Within HSE06, the (101) surface of WMo9 (P4/mmm) (9.2 Å film) is found to have a work function Φ of 3.7 eV.
Within HSE12, CaLa2Ru(100) surface (C2/m) (thickness t = 18.8 Å) is found to have a density of electronic states g(E) within roughly 0.2 eV on either side of the Fermi level of 0.476 states/eV per atom.